{"compound": "CuMnSbS4", "space_group": "Imma", "method": "r²SCAN", "bulk modulus [GPa]": 76}
{"compound": "SnSiO3", "space_group": "P2/c", "method": "r²SCAN", "bulk modulus [GPa]": 44}
{"compound": "CoNi8", "space_group": "I4/mmm", "method": "r²SCAN", "bulk modulus [GPa]": 223}
{"compound": "Ba4Al3Si (barium aluminum silicide)", "space_group": "Pmm2", "method": "r²SCAN", "bulk modulus [GPa]": 25}